Calculated properties

1. surface dissociation of SiH* to H* + Si* on Mo(110) precovered by silicon (14.3 atoms nm⁻²), surface cell area 1.12 nm²: RPBE//rev-vdW-DF2 (remark: the surface itself rearranges; the layer rearranges into a higher form than its reference, and a lower one may exist) activation barrier for the back reaction starting from separately adsorbed products 0.59 eV
2. the reaction CH3CHCH2* → CH2CHCH2* + H* on Rh(111) precovered with 9.9 CO per nm², 1.01 nm² cell: RPBE//rev-vdW-DF2 activation barrier for the back reaction starting from separately adsorbed products 0.50 eV, ΔE_TS relative to the clean surface (gas-phase reference for both) 1.87 eV